First-principles data

HSE06 gives AlZrZn2 [P4/mmm] (remark: without LO-TO splitting) a highest zone-center phonon frequency of 243 cm⁻¹.
PBEsol predicts that VW2 [C2/m] (remark: without LO-TO splitting) has a highest zone-center phonon frequency of 295 cm⁻¹.